| crystal | symmetry | system | theory | result |
|---|---|---|---|---|
| WN | Pm-3m, No. 221 | Sb_N | r2SCAN meta-GGA | Bader charge of Sb 1.35 e; magnetic moment of Sb 0 μB; relaxation volume 15.2 Å³; shortest Sb-N distance 2.11 Å; shortest Sb-W distance 2.74 Å |
| TiN | Fm-3m | Sb migration by the vacancy mechanism, on Ti's site, paired with a vacancy of Ti | r2SCAN meta-GGA | Bader charge of Sb (in the lowest state) 2.35 e; magnetic moment of Sb (in the lowest state) 0 μB; relaxation volume (in the lowest state) 4.5 Å³; shortest Sb-N distance (in the lowest state) 2.06 Å |
| TiTaN2 | I41/amd, No. 141 | Sb_i diffusion, atomically ordered alloy | r2SCAN meta-GGA | Bader charge of Sb (in the lowest state) -0.92 e; magnetic moment of Sb (in the lowest state) 0 μB; relaxation volume (in the lowest state) 34.8 Å³; shortest Sb-Ti distance (in the lowest state) 2.45 Å; shortest Sb-Ta distance (in the lowest state) 2.53 Å; shortest Sb-N distance (in the lowest state) 2.74 Å |
| IrSi | Pnma, No. 62 | Sb_Ir | r2SCAN meta-GGA | Bader charge of Sb 0.48 e; magnetic moment of Sb 0 μB; relaxation volume 12.3 Å³; shortest Sb-Si distance 2.65 Å; shortest Sb-Ir distance 2.67 Å |
| OsAl | Pm-3m, No. 221 | Sb_Os | r2SCAN meta-GGA | Bader charge of Sb -0.61 e; magnetic moment of Sb 0 μB; relaxation volume 8.8 Å³; shortest Sb-Al distance 2.78 Å; shortest Sb-Os distance 2.95 Å |
| InN | P63mc, No. 186 | Sb on In's site at the inversion domain boundary of the type IDB* on (10-10), q = 0 | r2SCAN meta-GGA | Bader charge of Sb (on the site nearest the fault plane) 2.21 e; distance from Sb to its nearest atom (on the site nearest the fault plane) 2.033 Å; Bader charge of Sb (far from the fault) 2.23 e; distance from Sb to its nearest atom (far from the fault) 2.034 Å; relaxation volume (far from the fault) 4.8 Å³ |